We ran r²SCAN on an O atom (bonded to 4 In; 3.62 Å from the defect) at an O vacancy (charge 0; the missing O was bonded to 3 In and 1 Zn; nearest metals Zn at 1.8 Å, In at 2.0 Å, In at 2.5 Å, In at 2.7 Å and Zn at 2.8 Å) in amorphous In-Zn-O with In:Zn = 1:1 (remark: such values missed their lab check; a learned potential made the glass; the sign means little, as η is near 1) and found that its electric quadrupole coupling constant C_Q of the O-17 nucleus is -1.47 MHz and its η_Q is 0.93. We ran r²SCAN on Ti-substituted wurtzite Al0.67Sc0.33N (cation-site fraction 6.25%) with compensating cation vacancies (cation-site fraction 2.08%) (σ = 0, Al28Sc16Ti3N48 SQS (one configuration), homogeneous P reversal, wurtzite → h-BN-like → inverted wurtzite) (remark: not checked against measurements) and found that its ferroelectric switching barrier is 50.3 meV per formula unit, its relative energy of the reversed state (initial state = 0, dopants not redistributed) is 9.0 meV per formula unit and its P_s = ΔP/2 along the c axis is 92.6 μC cm⁻².